DFT results

saddle point for C migration into the Pd(100) surface, C at 1.6 at./nm², between its strongest binding sites on the surface and within 2.15 Å below it | rev-vdW-DF2 | height of C above the clean surface's top atoms -0.99 Å | distance from C to the nearest Pd 1.87 Å | Bader charge of C -0.23 e
the transition state for diffusion of C into the Al/Co-terminated CoAl(110) surface, 1.5 C atoms/nm², between its most stable site on the surface and that up to 2.15 Å deep | rev-vdW-DF2 | height of C above the clean surface's top atoms -0.44 Å | distance from C to the nearest Co 1.76 Å | distance from C to the nearest Al 1.98 Å | Bader charge of C -1.59 e
substitutional C at a lattice site 4.0 Å below the stepped Mo(321) surface, C displaced from the lattice site after relaxation | rev-vdW-DF2 | height of C above the clean surface's top atoms -2.90 Å | displacement of C from the lattice site 1.42 Å | distance from C to the nearest Mo 2.10 Å | Bader charge of C -1.19 e | largest displacement of a host atom 0.35 Å
interstitial C in the subsurface of Si-terminated tetragonal WSi2(112), 1.2 carbon atoms per nm², in the most stable of the sites lying 2.15 to 4.3 Å under the surface | rev-vdW-DF2 (remark: a host atom moved far off its site) | height of C above the clean surface's top atoms -2.92 Å | distance from C to the nearest Si 1.84 Å | distance from C to the nearest W 2.20 Å | Bader charge of C -1.93 e
substitutional C on one Al site 5.3 Å below the Al-terminated Al3Ta(110) surface, C displaced from the lattice site after relaxation | rev-vdW-DF2 | height of C above the clean surface's top atoms -5.30 Å | displacement of C from the lattice site 2.21 Å | distance from C to the nearest Al 1.96 Å | distance from C to the nearest Ta 2.05 Å | Bader charge of C -2.46 e | largest displacement of a host atom 0.20 Å
substitutional C on one Si site 1.9 Å below the Si-terminated PtSi(011) surface, carbon atom shifts off its nominal site on relaxing, crystal axes b < a < c | rev-vdW-DF2 | height of C above the clean surface's top atoms -0.62 Å | displacement of C from the lattice site 1.26 Å | distance from C to the nearest Si 1.87 Å | distance from C to the nearest Pt 2.12 Å | Bader charge of C -0.93 e | largest displacement of a host atom 0.41 Å
C in place of one Ti atom 0.2 Å below the TiN(100) surface, C displaced from the lattice site after relaxation | rev-vdW-DF2 (remark: a host atom moved far off its site) | height of C above the clean surface's top atoms 0.01 Å | displacement of C from the lattice site 2.04 Å | distance from C to the nearest N 1.27 Å | Bader charge of C -0.14 e | largest displacement of a host atom 1.25 Å
substitutional C on the Si site 0.6 Å below the Ni-terminated δ-Ni2Si(100) surface, b < a < c setting | rev-vdW-DF2 | height of C above the clean surface's top atoms -0.25 Å | displacement of C from the lattice site 0.50 Å | distance from C to the nearest Ni 1.90 Å | Bader charge of C -0.70 e | largest displacement of a host atom 0.57 Å
C in-diffusion saddle point for the Si termination of IrSi(011), axes b < a < c, 1.3 C atoms/nm², between its most stable site up to 2.15 Å deep and that 2.15 to 4.3 Å deep | rev-vdW-DF2 (remark: a whole plane shifted sideways, so it may depend on the slab's size) | height of C above the clean surface's top atoms -4.48 Å | distance from C to the nearest Si 1.78 Å | distance from C to the nearest Ir 1.89 Å | Bader charge of C -1.05 e
carbon interstitial in the subsurface region of Ru(10-10), 1.4 C/nm², most stable site at depth ≤ 2.15 Å | rev-vdW-DF2 | height of C above the clean surface's top atoms -0.71 Å | distance from C to the nearest Ru 1.86 Å | Bader charge of C -0.65 e
subsurface C interstitial in Al3Sc(111) (Al/Sc termination), 1.1 carbon atoms per nm², in the most stable of the sites lying 2.15 to 4.3 Å under the surface | rev-vdW-DF2 (remark: run without spin, though it may be magnetic) | height of C above the clean surface's top atoms -3.70 Å | distance from C to the nearest Al 2.04 Å | distance from C to the nearest Sc 2.16 Å | Bader charge of C -2.97 e
C in place of one Si atom 5.1 Å below the Si-terminated C49-TiSi2(021) surface, axes a < c < b | rev-vdW-DF2 (remark: the real surface would probably be partly covered by its own adatoms) | height of C above the clean surface's top atoms -4.80 Å | displacement of C from the lattice site 0.33 Å | distance from C to the nearest Si 2.08 Å | distance from C to the nearest Ti 2.35 Å | Bader charge of C -1.53 e | largest displacement of a host atom 0.21 Å
saddle point for C migration into the Nb(110) surface, θ_C = 1.6 atoms/nm², between the lowest energy minima in the depth ranges 0–2.15 Å and 2.15–4.3 Å | rev-vdW-DF2 | height of C above the clean surface's top atoms -2.80 Å | distance from C to the nearest Nb 2.07 Å | Bader charge of C -1.53 e
Al-terminated γ-TiAl(110) surface with one topmost-layer Al atom replaced by C, hkl relative to the 4-atom cell axes, relaxed C position is off-site | rev-vdW-DF2 | height of C above the clean surface's top atoms -0.87 Å | displacement of C from the lattice site 0.87 Å | distance from C to the nearest Al 2.06 Å | distance from C to the nearest Ti 2.20 Å | Bader charge of C -1.91 e | largest displacement of a host atom 0.32 Å
single carbon atom substituted into the rhodium lattice 1.8 Å beneath the (100) face, C displaced from the lattice site after relaxation | rev-vdW-DF2 | height of C above the clean surface's top atoms 0.20 Å | displacement of C from the lattice site 2.03 Å | distance from C to the nearest Rh 1.96 Å | Bader charge of C -0.45 e | largest displacement of a host atom 0.05 Å
substitutional C on one Si site 4.5 Å below the Si-terminated CoSi2(111) surface | rev-vdW-DF2 (remark: a whole plane shifted sideways, so it may depend on the slab's size; in this small cell a structure with slid planes lies lower) | height of C above the clean surface's top atoms -4.53 Å | displacement of C from the lattice site 0.77 Å | distance from C to the nearest Co 1.94 Å | distance from C to the nearest Si 2.16 Å | Bader charge of C -1.07 e | largest displacement of a host atom 0.85 Å